{"compound": "heavily molybdenum-doped SnO2 (P42/mnm) with 3.12% tin-site substitution (8.6×10²⁰ cm⁻³)", "system": "non-SOC calculation, ordered array of neutral impurities, host at its undoped r2SCAN lattice constants", "method": "r²SCAN", "remark": "not checked against measurements; dopant states pin the Fermi level, so the carrier count is an estimate", "mean energy of the lowest minority-spin Mo d level in the conduction band (above the valence band edge) [eV]": 3.71, "bottom of the lowest minority-spin Mo d level in the conduction band (above the valence band edge) [eV]": 3.58, "top of the lowest minority-spin Mo d level in the conduction band (above the valence band edge) [eV]": 3.87, "filling of the lowest minority-spin Mo d level in the conduction band [%]": 0.0, "share on Mo of the lowest minority-spin Mo d level in the conduction band [%]": 67}